formula  system  functional  remark  segregation energy at the most stable site, relative to an interstitial site in bulk Mo (negative = favorable segregation) [eV]
B at the Σ5 (310)[001] symmetric tilt grain boundary in bcc Mo  one solute atom per 0.78 nm²  r²SCAN  this method missed its lab check  -3.37